a-In–Ga–Zn–O with cation ratio In:Ga:Zn = 2:1:1, O atom (bonded to 3 In; 3.31 Å from the defect) at an O vacancy holding two H (charge +2; as one H on metal and a hydroxyl; the missing O was bonded to 2 In and 2 Zn; nearest metals Zn at 1.9 Å, In at 2.2 Å, In at 2.2 Å, Zn at 2.6 Å and Zn at 3.5 Å); r²SCAN (remark: such values missed their lab check; a learned potential made the glass); ¹⁷O quadrupole coupling constant (C_Q) 3.98 MHz; EFG asymmetry parameter η 0.51
low-density amorphous InGaZnO4 (5.24 g/cm³), O atom (bonded to 1 In and 2 Zn; 3.99 Å from the defect) at interstitial H (charge +1; as a hydroxyl; nearest metals Ga at 2.4 Å, Zn at 2.7 Å, Zn at 2.9 Å, Zn at 2.9 Å and Ga at 3.1 Å); LAK on r²SCAN geometries (remark: such values missed their lab check; a learned potential made the glass; the sign means little, as η is near 1); ¹⁷O quadrupole coupling constant (C_Q) 4.66 MHz
amorphous In-Ga-Zn oxide (In:Ga:Zn = 4:2:3), O atom (bonded to 1 In and 2 Zn at 1.92 to 2.09 Å), defect-free, quenched sample 3; LAK on r²SCAN geometries (remark: such values missed their lab check; a learned potential made the glass); ¹⁷O quadrupole coupling constant (C_Q) 4.57 MHz
amorphous indium-gallium oxide (2:1 In:Ga), O atom (bonded to 4 In at 2.12 to 2.33 Å), defect-free, quenched sample 1; LAK on r²SCAN geometries (remark: such values missed their lab check; a learned potential made the glass; the sign means little, as η is near 1); ¹⁷O quadrupole coupling constant (C_Q) 1.44 MHz
a-In–Ga–Zn–O with cation ratio In:Ga:Zn = 3:1:2, O atom (bonded to 1 In and 2 Ga; 2.84 Å from the defect) at interstitial H (charge +1; as a hydroxyl; nearest metals Zn at 2.2 Å, Ga at 2.5 Å, In at 2.6 Å, In at 2.9 Å and In at 2.9 Å); r²SCAN (remark: such values missed their lab check; a learned potential made the glass); ¹⁷O quadrupole coupling constant (C_Q) 5.30 MHz; EFG asymmetry parameter η 0.34
a-In–Ga–Zn–O with cation ratio In:Ga:Zn = 1:2:1, O atom (bonded to 2 In and 1 Ga; 3.45 Å from the defect) at an O vacancy (charge +2; the missing O was bonded to 3 In; nearest metals In at 2.3 Å, In at 2.5 Å, In at 2.7 Å, Ga at 3.3 Å and Ga at 3.9 Å); HSE06 on r²SCAN geometries (remark: such values missed their lab check; a learned potential made the glass); ¹⁷O quadrupole coupling constant (C_Q) 5.87 MHz
a-In–Ga–Zn–O with cation ratio In:Ga:Zn = 2:1:3, O atom (bonded to 1 Ga and 3 Zn at 1.86 to 2.08 Å), defect-free, quenched sample 2; r²SCAN with semicore states (remark: such values missed their lab check; a learned potential made the glass); ¹⁷O quadrupole coupling constant (C_Q) 2.38 MHz
a-In–Ga–Zn–O with cation ratio In:Ga:Zn = 10:1:1, O atom (bonded to 2 In and 1 Zn; 1.75 Å from the defect) at interstitial H (charge +1; as a hydroxyl; nearest metals Zn at 2.2 Å, In at 2.5 Å, In at 2.6 Å, In at 2.7 Å and In at 2.9 Å); r²SCAN (remark: such values missed their lab check; a learned potential made the glass); ¹⁷O quadrupole coupling constant (C_Q) 4.87 MHz; EFG asymmetry parameter η 0.49
amorphous In-Ga-Zn oxide (In:Ga:Zn = 2:3:1), O atom (bonded to 2 In and 1 Ga; 3.20 Å from the defect) at interstitial H (charge -1; as H on metal; nearest metals Ga at 1.8 Å, In at 2.0 Å, Ga at 2.8 Å, Ga at 3.0 Å and Ga at 3.2 Å); r²SCAN (remark: such values missed their lab check; a learned potential made the glass; usually not the lowest form at this charge); ¹⁷O quadrupole coupling constant (C_Q) 5.16 MHz; EFG asymmetry parameter η 0.70
amorphous indium-gallium oxide (1:2 In:Ga), O atom (bonded to 3 Ga; 3.48 Å from the defect) at interstitial H (charge -1; as a hydroxyl; nearest metals In at 2.6 Å, In at 2.7 Å, Ga at 2.9 Å, Ga at 3.0 Å and Ga at 3.2 Å); LAK on r²SCAN geometries (remark: such values missed their lab check; a learned potential made the glass; metals trap two of the electrons, and in HSE06 such forms are almost never as stable as charge +1; includes a lasting rearrangement of the glass); ¹⁷O quadrupole coupling constant (C_Q) 5.46 MHz
a-In–Ga–Zn–O with cation ratio In:Ga:Zn = 1:3:6, O atom (of a hydroxyl; neighbours Ga at 2.01 Å (which has 4 O), Zn at 2.07 Å (4 O), In at 2.27 Å (5 O); H at 1.013 Å; 1.01 Å from the defect) at interstitial H (charge +1; as a hydroxyl; nearest metals Ga at 2.4 Å, In at 2.6 Å, In at 2.6 Å, Zn at 2.7 Å and Zn at 2.9 Å); HSE06 on r²SCAN geometries (remark: such values missed their lab check; a learned potential made the glass; the sign means little, as η is near 1); ¹⁷O quadrupole coupling constant (C_Q) 3.86 MHz; EFG asymmetry parameter η 0.94
a-In–Ga–Zn–O with cation ratio In:Ga:Zn = 2:2:1, O atom (bonded to 2 In, 1 Ga and 1 Zn; 3.96 Å from the defect) at interstitial H (charge +1; as a hydroxyl; nearest metals Ga at 2.3 Å, Zn at 2.6 Å, Ga at 2.9 Å, In at 3.1 Å and Ga at 3.2 Å); LAK on r²SCAN geometries (remark: such values missed their lab check; a learned potential made the glass; includes a lasting rearrangement of the glass); ¹⁷O quadrupole coupling constant (C_Q) 2.30 MHz
a-In–Ga–Zn–O with cation ratio In:Ga:Zn = 1:1:4, O atom (bonded to 2 In and 1 Zn; 2.56 Å from the defect) at an O vacancy holding one H (charge -1; as H on metal; the missing O was bonded to 1 In, 1 Ga and 1 Zn; nearest metals Ga at 2.0 Å, In at 2.1 Å, Zn at 2.4 Å, In at 3.2 Å and Zn at 3.5 Å); LAK on r²SCAN geometries (remark: such values missed their lab check; a learned potential made the glass; it may ionize in a larger cell; metals trap two of the electrons, and in HSE06 such forms are almost never as stable as charge +1); ¹⁷O quadrupole coupling constant (C_Q) 3.84 MHz
amorphous indium-zinc oxide (5:1 In:Zn), O atom (bonded to 3 In; 3.20 Å from the defect) at an O vacancy holding one H (charge +1; as H on metal; the missing O was bonded to 3 In and 1 Zn; nearest metals In at 2.0 Å, Zn at 2.5 Å, In at 2.6 Å, In at 2.8 Å and In at 3.0 Å); LAK on r²SCAN geometries (remark: such values missed their lab check; a learned potential made the glass); ¹⁷O quadrupole coupling constant (C_Q) 4.62 MHz
amorphous Ga2O3, O atom (bonded to 3 Ga; to 4 Ga without the defect; 2.17 Å from the defect) at an O vacancy (charge 0; the missing O was bonded to 3 Ga; nearest metals Ga at 1.5 Å, Ga at 1.6 Å, Ga at 2.2 Å, Ga at 3.4 Å and Ga at 3.5 Å); r²SCAN (remark: such values missed their lab check; a learned potential made the glass); ¹⁷O quadrupole coupling constant (C_Q) 5.37 MHz; EFG asymmetry parameter η 0.53
a-In–Ga–Zn–O with cation ratio In:Ga:Zn = 4:1:1, O atom (bonded to 2 In and 1 Ga; 2.93 Å from the defect) at an O vacancy (charge 0; the missing O was bonded to 3 In and 1 Ga; nearest metals Ga at 1.5 Å, In at 1.8 Å, In at 2.3 Å, In at 2.8 Å and In at 3.8 Å); r²SCAN (remark: such values missed their lab check; a learned potential made the glass); ¹⁷O quadrupole coupling constant (C_Q) 5.32 MHz; EFG asymmetry parameter η 0.55
amorphous In2O3, O atom (bonded to 4 In at 2.09 to 2.22 Å), defect-free, quenched sample 4; LAK on r²SCAN geometries (remark: such values missed their lab check; a learned potential made the glass); ¹⁷O quadrupole coupling constant (C_Q) 2.50 MHz